DFT results

We ran PBE on a slab cut parallel to the (100) plane of TaWGe2Si2 (roughly 8 angstroms thick, using the ordered phase's crystallographic axes) and found that its E_vac − EF is 4.33 eV.
We ran PBEsol on the (11-20) face of In3As2Sb [P3m1, no. 156] (6.6 Å thick film) and found that its ⟨dNN⟩ is 2.665 Å, its z_max − z_min of the slab's atomic positions is 5.237 Å and its minimum interatomic distance is 2.617 Å.
When MnVO4 [Cmmm] is calculated with PBE, the DOS near EF (about ±0.4 eV) is 0.397 states/eV per atom, the spin polarization near the Fermi level is 2.70 % and the largest local magnetic moment (spin contribution) is 2.644 Bohr magnetons.
When the (0 1 0) face of TaNbAl6 [C2/m, no. 12] (5.7 Å thick film) is calculated with PBEsol, the E_surf is 2.20 J/m^2.
We ran LDA+SOC on HfTi3Si4 [Pm] and found that its DOS near EF (about ±0.4 eV) is 0.398 states/eV per atom.
We ran PBEsol on Ga2B4GeP5 [Cm, no. 8] (two solute atoms near each other) and found that its shortest Ge···Ge pair distance d_min is 3.203 Å.
We ran PET-MAD-S 1.6 (machine-learned potential) on Sn2AsI [R-3m, no. 166] and found that its wavenumber of the lowest-lying optical phonon at the Brillouin zone centre (negative if imaginary) is 44.18 cm^-1.
We ran PBE on the (0001) face of In [R-3m, no. 166] (14.2 Å thick film) and found that its E_surf is 0.29 J/m^2. As measured, In (I4/mmm) has a mean surface energy of 0.674 J/m² (high temperature, near melting point).
When the (1 1 0) face of MnFePtGa [F-43m, no. 216] (6.3 Å thick film) is calculated with MACE-MPA-0 (machine-learned potential), the E_surf is 1.53 J/m^2.
When Sc3AlO6 [R3] is calculated with SevenNet-0+D3(BJ) (machine-learned potential), the C44 is 91.78 GPa, the highest Γ-point phonon frequency of the simulation cell is 659.8 cm^-1, the ν (Hill average) is 0.303, the vL (polycrystal) is 8.759 km s⁻¹, the transverse wave speed cT in a polycrystalline solid is 4.658 km s⁻¹ and the elastic Debye temperature θD is 699.8 K.
We ran PBE on the (1 0 0) face of Hf2Mo2CN [Cmmm, no. 65] (3.5 Å thick film) and found that its DOS near EF (about ±0.2 eV) is 0.836 states/eV per atom.
We ran PBEsol on the (1 0 0) face of TiSiGe [Fdd2, no. 43] (4.9 Å thick film) and found that its E_surf is 1.41 J/m^2.
We ran SCAN on the (1 1 1) face of c-Si (H-terminated 9.4 Å slab) and found that its ionization potential (IP) is 5.01 eV.
When a neutral Zn-on-Fe antisite (4-fold site) in Fe5ZnO8 [F-43m] (28-atom cell) is calculated with PBEsol (remark: doubtful), the DOS near EF (about ±0.4 eV) is 1.051 states/eV per atom, the spin polarization near the Fermi level is -14.20 %, the total spin moment per cell is 16.72 Bohr magnetons and the largest local magnetic moment (spin contribution) is 3.249 Bohr magnetons.
We ran PBEsol on a neutral Mn interstitial in Mn2V2O7 [C2/m, no. 12] (33-atom host supercell, chemical potentials taken from the elemental phases) and found that its formation enthalpy is 1.70 eV.
When vanadium on the Mo site (site 2 of 4) in Mo4S3Se5 [P3m1, no. 156] (1 in every 12 substituted) is calculated with PBEsol (remark: doubtful), the total spin moment per cell is 0.199 Bohr magnetons and the largest local magnetic moment (spin contribution) is 0.123 Bohr magnetons.
When the (11-20) face of alpha-CuGaO2 (4.5 Å thick film) is calculated with r2SCAN+D4, the ionization potential (IP) is 4.71 eV.
We ran PBE on the (10-10) face of ScAlN2 [R-3m, no. 166] (3.5 Å thick film) and found that its conduction band minimum below the vacuum level is 2.35 eV.
When a neutral Pd monovacancy in MnP-type PdSi [Pnma, no. 62] (32 atoms/cell) is calculated with PBEsol, the DOS near EF (about ±0.4 eV) is 0.267 states/eV per atom.
When V substituting for Mo in TaMoS4 [P-6m2] (under +1% of biaxial strain in the (0001) plane, 1 in 4) is calculated with PBE, the DOS near EF (about ±0.4 eV) is 0.442 states/eV per atom.
We ran PBEsol on the (0001) face of In2S3 [R-3c, no. 167] (8.9 Å thick film) (remark: doubtful: it includes the strain energy of another functional's geometry) and found that its E_surf is 0.11 J/m^2.
When Fe substituting for Mn in CrMnSb2 [Pnnm] (1 in 8) is calculated with PBEsol, the DOS near EF (about ±0.4 eV) is 0.664 states/eV per atom, the spin polarization near the Fermi level is -14.34 %, the total spin moment per cell is 41.52 Bohr magnetons and the largest local magnetic moment (spin contribution) is 2.901 Bohr magnetons.
We ran PBE on a neutral N monovacancy (next to 3 Si) in Ge3Si3N8 [P31c, no. 159] (28 atoms/cell) and found that its average displacement of first-nearest-neighbor atoms away from the defect site is -0.051 Å and its maximum host-atom displacement Δr_max is 0.059 Å.
We ran PBEsol+D3(BJ) on neutral antisite Cu on the In sublattice in In2Cu [Fm-3m, no. 225] (copper-rich, 24 atoms/cell) (remark: doubtful: it includes the strain energy of another functional's geometry) and found that its formation enthalpy is 1.18 eV.